Simulation summary

Within r2SCAN, Rh3ZnIn2 (space group P4/mmm) is found to have a nearest-neighbour Rh–Zn distance of 2.64 Å and a nearest-neighbour Rh–In distance of 2.73 Å.

SrScS2F (space group P4/mmm) was studied in r2SCAN, where its nearest-neighbour Sc–F distance equals 2.03 Å, its nearest-neighbour Sc–S distance equals 2.52 Å and its nearest-neighbour Sr–S distance equals 3.24 Å.

Within r2SCAN, Zr3Al (space group I4/mmm) is found to have a nearest-neighbour Zr–Al distance of 3.04 Å and a shortest Zr–Zr bond length of 3.04 Å.

RbLi6OsO6 (space group R-3m) was studied in r2SCAN, where its nearest-neighbour Li–O distance equals 1.93 Å, its nearest-neighbour Os–O distance equals 2.00 Å and its nearest-neighbour Rb–Li distance equals 2.96 Å.

Within r2SCAN, AgNiTe (space group F-43m) is found to have a nearest-neighbour Ag–Ni distance of 2.64 Å and a nearest-neighbour Ni–Te distance of 2.64 Å.

Within r2SCAN, Sc3Zn3In2 (space group Cmcm) is found to have a shortest Zn–Zn bond length of 2.39 Å, a nearest-neighbour Zn–In distance of 2.62 Å and a nearest-neighbour Sc–Zn distance of 2.88 Å.

CaIn15Sn4 (space group P4/mmm) was studied in r2SCAN, where its nearest-neighbour In–Sn distance equals 3.16 Å, its shortest In–In bond length equals 3.26 Å and its nearest-neighbour Ca–In distance equals 3.33 Å.

CoRuAlSi (space group Pmmm) was studied in r2SCAN, where its nearest-neighbour Co–Al distance equals 2.48 Å and its nearest-neighbour Ru–Si distance equals 2.48 Å.

CsTl2CeF6 (space group P21/c) was studied in r2SCAN+U, where its nearest-neighbour Ce–F distance equals 2.30 Å, its nearest-neighbour Tl–F distance equals 2.65 Å and its nearest-neighbour Cs–F distance equals 2.92 Å.

Within r2SCAN+rVV10, CaSnSb2 (space group I4/mcm) is found to have a nearest-neighbour Sn–Sb distance of 2.88 Å and a nearest-neighbour Ca–Sb distance of 3.41 Å.

Within r2SCAN+rVV10, AlCrTe4 (space group P2/m) is found to have a nearest-neighbour Cr–Te distance of 2.69 Å and a nearest-neighbour Al–Te distance of 2.76 Å.

Ba3MnTa4O15 (space group P4/mbm) was studied in r2SCAN+U, where its nearest-neighbour Mn–O distance equals 1.88 Å, its nearest-neighbour Ta–O distance equals 1.90 Å and its nearest-neighbour Ba–O distance equals 2.77 Å.

Within r2SCAN, Chevrel LiMo6Se8 is found to have a nearest-neighbour Mo–Se distance of 2.54 Å and a nearest-neighbour Li–Se distance of 2.55 Å.

Sc2ZrPd5 (space group Pbam) was studied in r2SCAN, where its nearest-neighbour Sc–Pd distance equals 2.66 Å, its nearest-neighbour Zr–Pd distance equals 2.73 Å and its shortest Pd–Pd bond length equals 2.78 Å.

Ba10N5IBr4 (space group R-3m) was studied in r2SCAN+rVV10, where its nearest-neighbour Ba–N distance equals 2.79 Å, its nearest-neighbour Ba–Br distance equals 3.43 Å and its nearest-neighbour Ba–I distance equals 3.61 Å.

Within r2SCAN, Ca2IrPtN (space group P4/mmm) is found to have a nearest-neighbour Ir–N distance of 1.85 Å, a nearest-neighbour Ca–N distance of 2.50 Å and a nearest-neighbour Ca–Pt distance of 3.11 Å.